First-principles data

According to DFT (PBEsol), BaSrNb2O6 in No. 123 has a density of states within about 0.2 eV of the Fermi level of 0.253 states/eV per atom.